NbN in P-6m2, C trapped at a vacancy of Nb by RPBE on rescaled r²SCAN geometries (remark: not checked against measurements) → log10 of the vacancies per host atom needed to trap half of the C (100 °C) -27.1, log10 of the vacancies per host atom needed to trap half of the C (400 °C) -15.1, log10 of the vacancies per host atom needed to trap half of the C (800 °C) -9.6
Co in P63/mmc, C trapped at a vacancy, ferromagnetic by RPBE (remark: not checked against measurements) → log10 of the vacancies per host atom needed to trap half of the C (100 °C) -4.4, log10 of the vacancies per host atom needed to trap half of the C (400 °C) -2.9, log10 of the vacancies per host atom needed to trap half of the C (800 °C) -2.2
WN (tungsten mononitride) in Pm-3m, C bound to the W vacancy by DFT (r2SCAN) (remark: not checked against measurements) → log10 of the vacancies per host atom needed to trap half of the C (100 °C) -15.4, log10 of the vacancies per host atom needed to trap half of the C (400 °C) -9.0, log10 of the vacancies per host atom needed to trap half of the C (800 °C) -6.0